Calculated properties

At the r²SCAN with semicore states level, an In atom (bonded to 6 O at 2.13 to 2.26 Å) in amorphous In-Ga-Zn oxide (In:Ga:Zn = 10:1:1) (defect-free, quenched sample 1) (remark: such values missed their lab check, which had only other elements; a learned potential made the glass) shows a QCC C_Q for In-115 of 157 MHz.